Computed values

AgZnF5 (P-1) by r2SCAN + spin-orbit coupling => spin-orbit-induced spin splitting in the valence band 0.00 meV, k-linear spin-splitting coefficient of the valence band 0.00 eV Å, SOC-induced conduction-band spin splitting 0.00 meV, coefficient α of the linear-in-k spin splitting in the conduction band 0.00 eV Å
InSb4F13 (I-4) by r2SCAN + spin-orbit coupling => spin-orbit-induced spin splitting in the valence band 0.00 meV, SOC-induced conduction-band spin splitting 0.00 meV, coefficient α of the linear-in-k spin splitting in the conduction band 0.10 eV Å
rhombohedral CsGeBr3 (R3m) by r2SCAN + spin-orbit coupling => spin-orbit-induced spin splitting in the valence band 9 meV, k-linear spin-splitting coefficient of the valence band 0.40 eV Å, conduction-band split-off energy 0.15 eV, SOC-induced conduction-band spin splitting 0.00 meV, coefficient α of the linear-in-k spin splitting in the conduction band 0.08 eV Å
Li2CaAt4 (C2/m) by r2SCAN + spin-orbit coupling => spin-orbit-induced spin splitting in the valence band 0.00 meV, k-linear spin-splitting coefficient of the valence band 0.00 eV Å, SOC-induced conduction-band spin splitting 0.00 meV, coefficient α of the linear-in-k spin splitting in the conduction band 0.00 eV Å